First-principles data

formula	symmetry	theory	number of 5p electrons per cesium atom in filled states	barycentre of the filled part of the Cs 5p band referenced to the valence band edge E_v [eV]	number of 6s electrons per thallium atom in filled states	barycentre of the filled part of the Tl 6s band referenced to the valence band edge E_v [eV]	number of 6p electrons per thallium atom in filled states	number of 3d electrons per manganese atom in filled states
CsTl2MnBr5	I4/mcm	r²SCAN+U+rVV10	6.0	-6.86	1.9	-3.47	0.8	5.2